Simulation summary

Co(Me-amd)2 adsorbed on Si-terminated CoSi2(111) precovered with 16.1 Si per nm², 1.49 nm² cell, Me-amd: N,N'-dimethylacetamidinate
functional: rev-vdW-DF2
shortest bond from adsorbate Co to surface Si: 2.16 Å
shortest bond from adsorbate N to surface Si: 1.84 Å
longest C-N bond length within the adsorbate: 1.46 Å
C-C bond length within the adsorbate: 1.50 Å
Co-N bond length within the adsorbate: 2.03 Å